Simulation summary

formula & symmetry & theory & r2SCAN phonon thermal conductivity in the a direction at room temperature from Boltzmann transport theory [W/m-K] & κph(300 K) parallel to b from the Peierls–Boltzmann equation at the r²SCAN level [W/m-K] & lattice thermal conductivity along the c axis at room temperature (BTE, r2SCAN) [W/m-K] & phonon mean free path at 50% cumulative lattice thermal conductivity at room temperature (BTE, r2SCAN) [nm] & isotopically pure average lattice thermal conductivity at room temperature (r2SCAN, BTE) [W/m-K] & 4-phonon to total scattering rate ratio for heat-carrying modes (phonon BTE, r2SCAN, 300 K) [%] \\
\hline
CsGaS2-mC16 & C2/c & r²SCAN & 0.94 & 0.46 & 3.55 & 8.7 & 1.55 & 22.0 \\